With r2SCAN+U+rVV10, we obtain for BaCrSn₂F₈ in P1̄ an elastic stiffness C11 of 83.9 GPa, an elastic stiffness C12 of 21.2 GPa, an elastic stiffness C13 of 16.8 GPa, an elastic stiffness C22 of 71.2 GPa, an elastic stiffness C23 of 33.9 GPa and an elastic stiffness C33 of 84.4 GPa.

With r²SCAN, we obtain for BaCaMg₂Ge₂ in P3̄m1 an elastic stiffness C11 of 95.8 GPa, an elastic stiffness C12 of 24.9 GPa, an elastic stiffness C13 of 23.8 GPa, an elastic stiffness C33 of 56.7 GPa, an elastic stiffness C44 of 33.4 GPa and an elastic stiffness C14 of 4.1 GPa.